Cs3Bi2CuS5 (P2/c) by r2SCANh -> calculated band-gap energy 1.7 eV
GaFeO3 (#12) by LDA+U, by the generalised Bloch theorem -> spin-spiral energy gain over the lowest collinear state from the generalized Bloch theorem 11.4 meV per magnetic atom, real-space period of the spiral magnetic order using the generalised Bloch theorem 11 Å
Al3Co4Ge (#229) by r2SCAN -> V/N 11 Å³/atom
NbSeF2 (#71) by r2SCAN+rVV10 -> density ρ 4.70 g cm⁻³, cohesive energy Ec 5.17 eV atom⁻¹